the gas-phase reaction Ga(OSiMe3)3 → Ga(OSiMe3)2 + OSiMe3 was studied in ωB97M-V//PBE0-D3(BJ) (remark: not checked against measurements), where its BDE_298 equals 445.8 kJ/mol, its Gibbs energy change on reaction at 298 K and 1 bar equals 382 kJ/mol, its Gibbs energy change on reaction at 500 K and 1 bar equals 336 kJ/mol and its Gibbs energy change on reaction at 700 K and 1 bar equals 291 kJ/mol. the gas-phase reaction BH2(OH) → BH2 + OH was studied in r2SCAN-D4//PBE0-D3(BJ) (remark: not checked against measurements), where its BDE_298 equals 612.7 kJ/mol.